Within r2SCAN, ordered BaSn$_{0.5}$Si$_{0.25}$Ge$_{2.25}$ [Cm] (remark: doubtful: it includes the strain energy of another functional's geometry) is found to have an enthalpy of mixing ΔH$_{mix}$ from the Cm end members Ba$_4$Sn$_3$Ge$_9$ and Ba$_4$Si$_3$Ge$_9$ of 1.250 meV atom⁻¹.